Computed values

crystal	symmetry	case	theory	remark	result
YPtAu2	I4/mmm, No. 139	-	PBEsol	-	elastic Debye temperature 197.0 K
BaCa2LaIr	P4/mmm	-	r2SCAN	-	volume 37.7 Å³ per atom
Cu2ZnHfS4	I-42m, No. 121	(001) plane strained biaxially by +0.8%	PBEsol+U	-	energy relative to the unstrained cell 0.552 meV/atom; mean in-plane stress, positive in tension 0.634 GPa
BaSrIr4Ge4	Cmmm	-	r²SCAN+SOC	-	density of states within about 0.2 eV of the Fermi level 0.259 states/eV per atom
InGa3P3Bi	R3m	-	GFN1-xTB (tight binding)	-	volume 26.7 Å³ per atom
Mg5PdZn	P4/mmm	-	PBEsol	-	energy of formation -0.21 eV per atom
Pd4Au	Immm, No. 71	-	HSE06	-	theoretical band gap 0.00 eV
Na3In2GaO6	C2/m	-	r2SCAN	without LO-TO splitting	top optical phonon 530 cm⁻¹
TaVSn	Imma, No. 74	-	HSE06	-	energy of formation 0.05 eV per atom
Y2Pt2Te	P-6m2, No. 187	-	HSE06	-	energy of formation -1.29 eV per atom
SnGe5C2	Cmm2, No. 35	-	PBEsol	-	volume 18.0 Å³ per atom
Au5Ag	P-62m	+1.5% shear strain between [0001] and [11-20]	r2SCAN	-	density of states within about 0.2 eV of the Fermi level 0.268 states/eV per atom; energy relative to the unstrained cell 0.258 meV/atom; shear stress 0.300 GPa
Zn2Cd4SeTe5	P3m1, No. 156	(0001) plane strained biaxially by +3%	Stillinger-Weber (force field)	-	energy relative to the unstrained cell 15.79 meV/atom; mean in-plane stress, positive in tension 2.649 GPa
YRu2P2	I4/mmm	+1.12% shear strain between [100] and [001]	r2SCAN	-	mean distance to the nearest neighbour 2.484 Å; shortest distance from P to its first shell of neighbours 2.335 Å; longest distance from P to its first shell of neighbours 2.414 Å
SiGe	Fmmm, No. 69	P = 3 GPa	r2SCAN	-	volume 21.8 Å³ per atom
K2MoBr6	R-3, No. 148	-	r²SCAN+rVV10	-	density of states within about 0.2 eV of the Fermi level 0.556 states/eV per atom; spin polarisation near the Fermi level 100 %; largest spin moment on one atom 1.702 μB